formula & space group & functional & result \\
\hline
CuRhSn$_4$ & I4/mcm, tetragonal & r²SCAN & n(Sn 5p) per atom summed over filled states 2.6; E$_F$-referenced center of mass of the occupied Sn 5p partial DOS -3.93 eV \\
FeNi & C2/m, monoclinic & r²SCAN & n(Fe 3d) per atom summed over filled states 6.7; E$_F$-referenced center of mass of the occupied Fe 3d partial DOS -2.83 eV; n(Ni 3d) per atom summed over filled states 8.8; E$_F$-referenced center of mass of the occupied Ni 3d partial DOS -2.26 eV \\
Cd$_2$K$_3$Pb$_2$Rb & Pm, monoclinic & r²SCAN & n(Pb 6s) per atom summed over filled states 1.8; occupied Pb 6s band centre relative to the VBM -8.07 eV; n(Pb 6p) per atom summed over filled states 3.9; occupied Pb 6p band centre relative to the VBM -1.06 eV \\
S$_{12}$Si$_3$Y$_4$ & P2$_1$/c, monoclinic & r²SCAN & n(Y 4d) per atom summed over filled states 1.6; n(Si 3p) per atom summed over filled states 2.2; n(S 3p) per atom summed over filled states 4.7; occupied S 3p band centre relative to the VBM -2.24 eV \\
C10H13N2O7Re & P-1 & r2SCAN+rVV10 & n(N 2p) per atom summed over filled states 4.0; occupied N 2p band centre relative to the VBM -5.70 eV; n(H 1s) per atom summed over filled states 0.6; occupied H 1s band centre relative to the VBM -5.86 eV; n(Re 5d) per atom summed over filled states 5.7; occupied Re 5d band centre relative to the VBM -2.04 eV \\
Ba2Pd5In3 & Ibam & r²SCAN & n(In 5p) per atom summed over filled states 2.1; E$_F$-referenced center of mass of the occupied In 5p partial DOS -2.53 eV \\
Te$_6$Tl$_9$Y & I4/m, tetragonal & r2SCAN+rVV10 & n(Te 5p) per atom summed over filled states 4.4; occupied Te 5p band centre relative to the VBM -1.98 eV \\
CaGa$_2$ & Imma, orthorhombic & r²SCAN & n(Ga 4s) per atom summed over filled states 1.2; E$_F$-referenced center of mass of the occupied Ga 4s partial DOS -6.92 eV; n(Ga 4p) per atom summed over filled states 2.5; E$_F$-referenced center of mass of the occupied Ga 4p partial DOS -3.13 eV \\